Compound & Space group & Theory & Heat of formation [eV per atom] \\
\hline
MgTi2N3 & C2/m & r2SCAN & -1.70 \\
MgCd$_2$P$_2$ & P$\bar{3}$m1, trigonal & r2SCAN+rVV10 & -0.31 \\